formula  symmetry  system  functional  remark  result
Ni(CH2CHCH2)2 adsorbed on Ni-terminated δ-Ni2Si(100) (axes b < a < c) precovered with 4.8 I per nm²  -  1.05 nm² cell  optB88-vdW//rev-vdW-DF2  the same calculation in rev-vdW-DF2 missed its lab check on clean surfaces; close to its periodic image, so may depend on the cell's size; it binds differently on the clean surface  ΔΔE_ads vs. clean surface (positive = weaker binding) 1.72 eV
SiH2(NHtBu)2 adsorbed on GaN(0001), with NH2 on three in four of the top Ga atoms and NH3 on the rest  -  adsorbed as the whole molecule, 0.95 per square nanometre  r2SCAN+rVV10  the slab has an unscreened polarization field  surface distortion energy 0.01 eV; deformation energy of the adsorbate 0.03 eV; adsorbate-surface interaction energy E_int at the adsorbed geometry -0.77 eV; nonlocal dispersion contribution to the adsorption energy -0.54 eV
cubic AlSb  #216  Hf replacing Al, q = +1  r2SCAN + T-matrix  not checked against measurements; the defect's scattering is probably a little low; a charged defect's resonance can depend on the cell's size  first (lowest) phonon-scattering resonance frequency, from phase shifts, whether sharp or broad 1.4 THz
HCHO* → HCO* + H* on Ru(0001) with 3.1 nm⁻² of preadsorbed N,N'-dimethylacetamidinate  -  1.59 nm² cell, Me-amd: N,N'-dimethylacetamidinate  r2SCAN+rVV10//rev-vdW-DF2  not checked against measurements; an adsorbed state may be short-lived  surface reaction energy ΔE, each adsorbate in its own cell -0.50 eV
cubic ZnS  -  I replacing S  DFT-r2SCAN  -  iodine Bader net charge at a total defect charge of +1 -0.40 e
amorphous Si3N4 with 4.3 NH2 and 4.3 NH per nm²  -  band of the umbrella of CH3 bonded to Si (3 modes per cell) at the reacting site after the step N-H* + SiMe3(NMe2) → N-SiMe3* + HNMe2, 1.2 nm² cell  r2SCAN+rVV10  such values missed their lab check in r2SCAN+rVV10; one small patch, and a learned potential made the glass; the product may have lower forms  minimum harmonic wavenumber among the band's modes 1246 cm^-1; maximum harmonic wavenumber among the band's modes 1265 cm^-1; vibrational wavenumber (harmonic, probing field normal to the surface) 1263 cm^-1; harmonic wavenumber ν̃ probed by an in-plane electric field 1253 cm^-1
HfF4 in the amorphous phase  -  ligand transfer F* + Al(CH3)3 → CH3* + AlF(CH3)2, which hands CH3 to a top Hf atom (originally bonded to 6 F), 1.39 nm² surface cell  r2SCAN+rVV10  not checked against measurements; one site of one small amorphous model  ΔE of the deepest bound state found vs. the separated reactants -1.75 eV; reaction energy from the most stable bound state found to the separated products 1.97 eV
CO on S's site in free-standing monolayer 1T-SnS2  -  -  r2SCAN+rVV10 + SOC  such values missed their lab check  (+/0) level relative to the valence band maximum 0.93 eV; (+/0) level's depth below the conduction band minimum 1.02 eV; absolute (+1/0) transition level (vacuum level = 0) -6.18 eV; (0/-) level relative to the valence band maximum 2.11 eV; (0/-) level's depth below the conduction band minimum -0.15 eV; absolute (0/-1) transition level (vacuum level = 0) -5.00 eV
ZrO2 on Al2O3 (both amorphous)  -  O atom (bonded to 4 Zr at 2.19 to 2.36 Å; 4.5 Å from the defect's centre; 5.4 Å into the amorphous ZrO2 from the other interface) at an O vacancy (charge +2; 5.6 Å into the amorphous ZrO2 from the interface) in a stack  PBEsol ΔSCF on HSE06 geometries  atoms' shifts narrowly missed their lab check; one small model of the interface; includes a wider rearrangement of the stack  O 1s CLS vs. mean BE inside defect-free a-ZrO2 0.19 eV; initial-state term of the O 1s XPS chemical shift, measured from the mean peak position within the amorphous ZrO2 layer of the model without the defect 0.33 eV; O 1s final-state shift, referenced to the mean peak position in the interior of the pristine amorphous ZrO2 -0.14 eV
amorphous In-Ga-Zn oxide (In:Ga:Zn = 1:4:1)  -  O atom (bonded to 2 Ga and 1 Zn; 2.47 Å from the defect) at interstitial H (charge -1; as H on metal; nearest metals Ga at 1.7 Å, Ga at 1.8 Å, Ga at 2.7 Å, Ga at 2.9 Å and Zn at 3.2 Å)  DFT-r2SCAN  such values missed their lab check; a learned potential made the glass; usually not the lowest form at this charge  ¹⁷O QCC (C_Q) 5.70 MHz; quadrupole asymmetry parameter η 0.55
hexagonal NbB2  #191  In diffusion via vacancies, substitutional on the Nb site, paired with V_Nb  optB86b-vdW on r2SCAN geometries  not checked against measurements  vacancy–solute binding energy, positive for attraction 0.19 eV
amorphous In-Ga oxide (In:Ga = 2:1)  -  O atom (of a hydroxyl; neighbours In at 2.18 Å (which has 4 O), In at 2.23 Å (6 O), In at 2.32 Å (7 O); H at 0.980 Å; 0.98 Å from the defect) at interstitial H (charge -1; as a hydroxyl; nearest metals In at 2.6 Å, In at 2.8 Å, In at 2.8 Å, In at 2.8 Å and Ga at 2.8 Å)  HSE06 on r2SCAN geometries  such values missed their lab check; a learned potential made the glass; metals trap two of the electrons, and in HSE06 such forms are almost never as stable as charge +1; includes a lasting rearrangement of the glass  ¹⁷O QCC (C_Q) -5.78 MHz; quadrupole asymmetry parameter η 0.62
hexagonal NbN  #187  Rh diffusion via vacancies, substitutional on the Nb site, paired with V_Nb  DFT-r2SCAN  -  QTAIM (Bader) net atomic charge of Rh at the saddle point 0.34 e; magnetic moment of Rh at the transition state 0 Bohr magnetons; defect relaxation volume in the saddle-point configuration -1.6 Å³; minimum Rh-N distance at the transition state 2.17 angstrom; minimum Rh-Nb distance at the transition state 2.64 angstrom
hydrolysis of the Si–F bond in Si(SiH3)3–F (a cluster model of halogen-etched silicon) in aqueous solution  -  microsolvated with 1 extra H2O, in neat H2O, adduct-free direct route  DLPNO-CCSD(T)/CBS//B3LYP-D4 plus ωB97M-V/SMD solvation  this method missed its lab check; the change with temperature is unreliable  decadic logarithm of the Eyring–Polanyi rate per bond in s⁻¹ at 80 °C in neat water -5.2; decadic logarithm of the Eyring–Polanyi rate per bond in s⁻¹ at 160 °C in neat water -3.3
single oxygen vacancy with an added NH unit near the amorphous SiO2/amorphous InGaZnO4 heterointerface  -  a-SiO2 side of interface 1, d = 0.3 Å  DFT-HSE06  one site in one model; the passivant doesn't stay bonded at the defect; this method missed its lab check  A_iso(14N) of the atom with the highest spin population, q = +1 31.5 MHz
2H-MoS2  #194  W replacing Mo adjacent to N replacing S, 2H polytype, at the measured lattice, charge 0, Cs symmetry, local vibrational mode: the 2nd highest of 3  DFT-r2SCAN  -  ω_harm 577 cm^-1; harmonic vibrational frequency with the defect's ¹⁴N replaced by ¹⁵N 559 cm^-1